| formula | system | functional | remark | result |
|---|---|---|---|---|
| V_O with 2 added F near the a-La₂O₃/a-SiO₂ interface | in the amorphous La₂O₃, 0.5 Å away from interface 1 | HISS | one site in one model; shallow levels aren't counted | thermodynamically stable charge state with E_F at the valence band maximum of amorphous La₂O₃ 0.00 e; stable charge state with the Fermi level at the conduction band minimum of a-La₂O₃ -2 e |
| substitutional Mn on the Co site at the coincidence-site interface of Si-terminated CoSi₂(111) and elemental Ru(0001) | lowest-energy site, 1 solute per 0.86 nm², 7:13 coincidence of surface cells, 5.2° rotation, Ru strained 2% and 2% | r²SCAN | an idealized interface, with no sites tried inside the Ru | shortest Mn-Si distance from the solute 2.52 Å; shortest Mn-Ru distance from the solute 2.74 Å; Bader charge of the Mn solute 0.44 e; Hirshfeld-projected local moment on the Mn impurity atom 2.86 μB; volume of the Voronoi polyhedron around the Mn solute 14.1 Å³ |
| rhombohedral Bi₂Te₃ | In(Bi) defect, under the most favourable growth conditions for the dopant, Δμ_In = -0.53 eV and Δμ_Bi = -0.15 eV relative to the elemental phases | r2SCAN+rVV10 with HSE06 band edges | not checked against measurements | formation energy at the VBM for charge state 0 0.20 eV; formation energy at the VBM for charge state -1 1.00 eV; formation energy at the VBM for charge state -2 1.88 eV; defect formation energy with E_F halfway between the VBM and CBM 0.20 eV |
| amorphous 3:1:1 indium-gallium-zinc oxide | Zn atom (bonded to 4 O at 1.90 to 2.29 Å), melt-quench model no. 7, without defects | r²SCAN | such values missed their lab check; a learned potential made the glass | electric quadrupole interaction constant C_Q(⁶⁷Zn) 37.8 MHz; EFG asymmetry parameter η 0.25 |